| compound | symmetry | system | method | volume per atom [A^3/atom] |
|---|---|---|---|---|
| ZrVC | C2/m | - | r2SCAN+SOC | 14 |
| La3In2Ga | P-3m1 | uniaxially strained by +1.5% along [11-20] | GGA-PBEsol | 28 |